| crystal | case | theory | remark | intrinsic-atomic-orbital (IAO) charge of O (ground state) [e] |
|---|---|---|---|---|
| (001)Si/SiO2 structure (model no. 2) | O atom (bonded to 2 Si at 1.59 Å with an angle of 163°; 3.6 Å from the defect's centre; 3.9 Å into the amorphous SiO2 from the interface) at an O vacancy (charge 0; 2.5 Å into the amorphous SiO2 from the interface) in a stack | hybrid DFT (HSE06) | one small model of the interface | -0.94 |